DFT results

[r2SCAN+U, with HSE06's ε∞] iron vanadium oxide Fe₂VO₅ [No. 15]: static dielectric constant ε0 = 31.6
[r2SCAN] FeNi₄ intermetallic [No. 87]: maximum local magnetic moment = 3.09 μB, μ0M = 1.26 T, absolute spin polarisation at the Fermi level = 72 %, energetic preference for ferromagnetism over the lowest-lying alternative ordering = 70 meV per magnetic atom [measured: FeNi4 (fcc, Fm-3m): saturation magnetisation = 1.01 T (290 K)]
[r2SCAN+rVV10] silver mercury gallium telluride AgHg₂GaTe₄ [No. 7]: average volume per atom = 32.3 Å³ per atom
[r2SCAN] NaIn₄ intermetallic [No. 139]: calculated band gap = 0.00 eV
[PBEsol] CaNbPd₆ intermetallic [No. 225]: crystal density = 10.33 g/cm^3, formation energy with respect to competing phases = 23 meV per atom, DOS(EF) = 0.17 per eV per atom
[r2SCAN] zinc cobalt manganese nitride ZnCoMn₅N₇ [No. 8]: maximum local magnetic moment = 3.35 μB, μ0M = 0.00 T, absolute spin polarisation at the Fermi level = 0.00 %, energetic preference for ferromagnetism over the lowest-lying alternative ordering = -61 meV per magnetic atom
[HSE06] nickel gallium oxide NiGa₁₂O₁₉ [No. 12]: calculated band gap = 3.01 eV
[r2SCAN] Ti₇B₁₀N₂ [No. 166], spin-orbit: if heavy: phonon-limited resistivity at 300 K along the most conductive direction (r2SCAN, with any spin-orbit correction) = 26.28 μΩ cm, ρ_max/ρ_min over directions (r2SCAN, SOC-corrected where applicable) = 1.13, phonon contribution to the resistivity at 77 K from Ziman's formula with the r2SCAN functional and any spin-orbit coupling (SOC) correction = 1.34 μΩ cm, phonon-limited (1/ρ)(dρ/dT) at T = 300 K = 0.486 % per K, r2SCAN Drude scattering time τ of electrons at 300 K, including any SOC correction = 10.7 fs, Drude plasma energy at the r2SCAN level, with any correction for the spin-orbit interaction = 4.01 eV
[r2SCAN] FePtSb6 [Pn-3], (110) surface, no spin (remark: may be polar): surface energy per unit area = 0.98 J/m^2
[r2SCAN] antifluorite Li2S [Fm-3m], (110) surface: surface energy per unit area = 0.53 J/m^2
[HSE06] indium gallium telluride InGaTe₅ [No. 82]: calculated band gap = 1.54 eV
[PBEsol] Y2CrN3 [Immm]: crystal density = 6.09 g/cm^3, formation energy with respect to competing phases = 95 meV per atom, DOS(EF) = 0.50 per eV per atom